Computed values

When the (114) facet of KTaN2 (space group I-42d) is calculated with r²SCAN (remark: may be polar), the surface energy is 1.65 J/m2.
When the (0001) facet of K3LiCuSiAs3 (space group P-6) is calculated with r2SCAN+rVV10, the surface energy is 0.59 J/m2.
We ran r²SCAN on the (22-1) surface of Cd3Te2S (space group Cc) and found that its surface energy is 0.40 J/m2.
When the (10-11) facet of CaCu4Au (space group P-6m2) is calculated with r²SCAN, the surface energy is 1.26 J/m2.